| Crystal | System | Theory | Remark | Lower limit of log10 of the uptake rate on Mo(110) over that on SiO2 (250 °C) | Lower limit of log10 of the uptake rate on Mo(110) over that on SiO2 (350 °C) | Upper limit of log10 of the uptake rate on Mo(110) over that on SiO2 (250 °C) | Upper limit of log10 of the uptake rate on Mo(110) over that on SiO2 (350 °C) |
|---|---|---|---|---|---|---|---|
| pristine Mo(110) compared to a-SiO2 with a surface OH density of 4.1 per nm² | initial uptake of tricarbonyl(trimethylenemethane)ruthenium after the inhibitor butanal (100 Pa; a layer with a one-molecule gap in each cell wherever it stays), precursor partial pressure 10 Pa | transition-state theory on rev-vdW-DF2//r²SCAN+rVV10 (no better than guessing on published processes) | this method missed its lab check on sticking probabilities; first steps on ideal surfaces, not a film's selectivity; one patch of a glass that a learned potential made; the limits are for a further step that takes 1 s or no time; the reference surface relaxed to a lower form; the slab has a lower form; this approach missed its lab check on selectivity; uptake on Mo(110) is rough | -15.7 | -13.3 | -13.3 | -9.3 |